First-principles data

Within PBEsol, Zn7S2Se3Te2 (R3m) is found to have a hole effective mass (harmonic mean over directions) of 0.230 m₀.

CaHgCl2 (R-3m) was studied in GLLB-SC, where its hole effective mass (harmonic mean over directions) equals 1.512 m₀.

Within PBEsol, SrHfF6 (Fm-3m) (remark: doubtful) is found to have a hole effective mass (harmonic mean over directions) of 5.922 m₀.

SrK2SiS3Se (P1) was studied in r2SCAN, where its hole effective mass (harmonic mean over directions) equals 1.423 m₀.

Within TASK, AgAu2TeSe3Br (Cm) is found to have a hole effective mass (harmonic mean over directions) of 0.763 m₀.

Within r²SCAN+D3(BJ)-ATM, Sr2CaI6 (P-62m) (remark: doubtful) is found to have a hole effective mass (harmonic mean over directions) of 0.853 m₀.

Within SG4, Y2C3N6 (C2/m) (remark: doubtful) is found to have a hole effective mass (harmonic mean over directions) of 1.537 m₀.

Ca4Sn2SeO7 (Pm) was studied in HSE06 (remark: doubtful), where its hole effective mass (harmonic mean over directions) equals 0.451 m₀.

Within r2SCAN, Be2Cd2STe3 (P-4m2) is found to have a hole effective mass (harmonic mean over directions) of 0.307 m₀.

Ba3Ti2SnO9 (P-3m1) was studied in r2SCAN (remark: doubtful), where its hole effective mass (harmonic mean over directions) equals 1.151 m₀.

BaSrCa2S8 (P2) was studied in r²SCAN+rVV10, where its hole effective mass (harmonic mean over directions) equals 0.662 m₀ and its energy of mixing ΔE_mix (reference states: SrCaS4 and BaCaS4, both in space group P2/c) equals 3.881 meV atom⁻¹.

CaAg2Se2 (P-3m1) was studied in LDA, where its hole effective mass (harmonic mean over directions) equals 0.186 m₀.

Cs2Rb6Te3Se (Fmm2) was studied in r2SCAN, where its hole effective mass (harmonic mean over directions) equals 2.270 m₀, its highest phonon frequency at q = 0 for the cell used in the calculation equals 94.25 cm-1 and its energy of mixing ΔE_mix (reference states: CsRb3Te2 and CsRb3Se2, both in space group P-4m2) equals 4.406 meV atom⁻¹.

CdIn2Se2Te2 (C2) was studied in PBEsol, where its hole effective mass (harmonic mean over directions) equals 0.154 m₀, its VRH shear modulus G equals 14.47 GPa, its isotropic Young's modulus in the Voigt–Reuss–Hill (VRH) scheme equals 37.02 GPa, its highest phonon frequency at q = 0 for the cell used in the calculation equals 195.5 cm-1, its ν (Hill average) equals 0.279 and its longitudinal sound velocity v_l (polycrystalline) equals 2.880 km/s.

Within r2SCAN, KH2I (Pmmn) is found to have a hole effective mass (harmonic mean over directions) of 1.472 m₀.

In4Bi3SbS4 (P1) was studied in rVV10 (remark: doubtful), where its hole effective mass (harmonic mean over directions) equals 0.242 m₀.

AlB4N5 (Imm2) was studied in TASK (remark: doubtful), where its hole effective mass (harmonic mean over directions) equals 0.696 m₀.

CuInCl4 (I-4) was studied in vdW-DF-cx (remark: doubtful), where its hole effective mass (harmonic mean over directions) equals 5.744 m₀.

Pb3Nb2O8 (R-3m) was studied in vdW-DF2, where its hole effective mass (harmonic mean over directions) equals 1.012 m₀.

Within r2SCAN, CdMg2S2Se (Cmc21) is found to have a hole effective mass (harmonic mean over directions) of 0.694 m₀.

Mg3Zn2S3Se2 (Cm) was studied in PBEsol, where its hole effective mass (harmonic mean over directions) equals 0.500 m₀, its highest phonon frequency at q = 0 for the cell used in the calculation equals 358.7 cm-1 and its energy of mixing ΔE_mix (reference states: Zn5S3Se2 and Mg5S3Se2, both in space group Cm) equals 20.15 meV atom⁻¹.

Within mBEEF, Ca2SnP2 (Cmc21) is found to have a hole effective mass (harmonic mean over directions) of 0.601 m₀.

K3Y2LuTe6 (C2/m) was studied in PBEsol, where its hole effective mass (harmonic mean over directions) equals 0.305 m₀, its VRH shear modulus G equals 18.70 GPa, its isotropic Young's modulus in the Voigt–Reuss–Hill (VRH) scheme equals 46.56 GPa, its highest phonon frequency at q = 0 for the cell used in the calculation equals 174.3 cm-1, its energy of mixing ΔE_mix (reference states: KLuTe2 and KYTe2, both in space group R-3m) equals 0.507 meV atom⁻¹ and its ν (Hill average) equals 0.245.

Al2SeSH2 (P1) was studied in rVV10 (remark: doubtful), where its hole effective mass (harmonic mean over directions) equals 2.400 m₀.

Within WC, In2GaP3 (R3) is found to have a hole effective mass (harmonic mean over directions) of 0.163 m₀.

Within MVS, Zr3PbO8 (P-43m) (remark: doubtful) is found to have a hole effective mass (harmonic mean over directions) of 1.577 m₀.

Within PBEsol, Na5CuO4 (C2/m) (remark: doubtful) is found to have a hole effective mass (harmonic mean over directions) of 7.476 m₀.

Pb4Ge2SeTe5 (P3m1) was studied in TASK, where its hole effective mass (harmonic mean over directions) equals 0.138 m₀.

BaAgO4 (P-1) was studied in PBEsol (remark: doubtful: it relaxed to a cell whose proportions differ from the given one's by over 8%), where its hole effective mass (harmonic mean over directions) equals 2.595 m₀, its VRH shear modulus G equals 16.39 GPa, its isotropic Young's modulus in the Voigt–Reuss–Hill (VRH) scheme equals 44.18 GPa, its highest phonon frequency at q = 0 for the cell used in the calculation equals 1200 cm-1, its ν (Hill average) equals 0.348 and its longitudinal sound velocity v_l (polycrystalline) equals 3.586 km/s.

SrGe2I6 (C2/m) was studied in SCAN, where its hole effective mass (harmonic mean over directions) equals 1.195 m₀.

Within rVV10, Sn2ZrS4Se2 (P3m1) is found to have a hole effective mass (harmonic mean over directions) of 0.340 m₀, a VRH shear modulus G of 20.77 GPa, an isotropic Young's modulus in the Voigt–Reuss–Hill (VRH) scheme of 52.35 GPa, a C11 of 111.9 GPa and a C12 of 30.33 GPa.

Within PBEsol, In3PO7 (R3m) (remark: doubtful) is found to have a hole effective mass (harmonic mean over directions) of 2.845 m₀.